## clean, dimerized Si0.5Ge0.5(100) with p(2x2) dimer buckling, surface Si atom (bonded to 3 Ge, and to F of the adsorbate; 0.4 Å below the adsorbate-free surface's top heavy atom) beside reacted F2 (split into 2 × F (on Si)), coverage 0.82 per nm²
r²SCAN ΔSCF on r²SCAN+rVV10 geometries results
remark: one random arrangement of the alloy; other products may be lower
core-level Si 2p3/2 binding energy (from the vacuum level of the adsorbate-free surface, calibrated to one measured line): 105.04 eV
core-level Si 2p3/2 binding-energy shift (relative to the substrate's own line): 0.83 eV
initial-state part of the Si 2p3/2 shift (relative to the substrate's own line): 0.55 eV
final-state (screening) part of the Si 2p3/2 shift (relative to the substrate's own line): 0.28 eV

## bare Si(111), with adatoms and rest atoms (2×2), surface Si atom (bonded to 5 Si; 1.1 Å below the adsorbate-free surface's top heavy atom) beside reacted AlMe3 (split into C2H6Al (on Si) and CH3 (on Si)), coverage 0.65 per nm²
HSE06 ΔSCF on r²SCAN+rVV10 geometries results
remark: its lab check passed, but had no case like this; the real surface's full reconstruction is left out; other products may be lower
core-level Si 2p3/2 binding energy (from the vacuum level of the adsorbate-free surface, calibrated to one measured line): 104.71 eV
core-level Si 2p3/2 binding-energy shift (relative to the substrate's own line): 0.61 eV

## bare (0001) face of beta-Si3N4, surface Si atom (bonded to 3 N, and to N of the adsorbate; 0.2 Å below the adsorbate-free surface's top heavy atom; one of 2 alike) beside reacted SiH2(NHtBu)2 (split into C8H19N2Si (on N and Si), H (on Si) and 2 × H (on N)), coverage 0.67 per nm²
PBEsol ΔSCF on r²SCAN+rVV10 geometries results
remark: its lab check passed, but had no case like this; the surface is metastable, as it has a lower form; other products may be lower
core-level Si 2p3/2 binding energy (from the vacuum level of the adsorbate-free surface, calibrated to one measured line): 107.02 eV
core-level Si 2p3/2 binding-energy shift (relative to the substrate's own line): 0.29 eV

## a-HfO2 functionalized with OH at 6.7 groups/nm², Si atom (bonded to 2 C and 2 Cl, and to O of the surface) of intact adsorbed SiMe2Cl2, coverage 0.84 per nm²
r²SCAN ΔSCF on r²SCAN+rVV10 geometries results
remark: its lab check passed, but had no case like this; one small patch, and a learned potential made the glass; at best metastable, as a reacted form is lower; a bond of the surface opens
core-level Si 2p3/2 binding energy (from the vacuum level of the adsorbate-free surface, calibrated to one measured line): 106.37 eV

## bare NiSi(010), in the setting Pnma, whose b is the shortest axis, surface Si atom (bonded to 4 Ni and Si, and to F of the adsorbate; 0.1 Å above the adsorbate-free surface's top heavy atom; one of 2 alike) beside reacted TaF5 (split into F4Ta (on Si) and F (on Si)), coverage 0.89 per nm²
PBEsol ΔSCF on r²SCAN+rVV10 geometries results
remark: its lab check passed, but had no case like this; the thin slab distorts; the surface is metastable, as it has a lower form; other products may be lower
core-level Si 2p3/2 binding energy (from the Fermi level, calibrated to one measured line): 100.21 eV
core-level Si 2p3/2 binding-energy shift (relative to the substrate's own line): 0.45 eV